With DFT (LDA), we obtain for Fe$_2$Mn (No. 12) a magnetic moment of 0.00 μ_B/atom.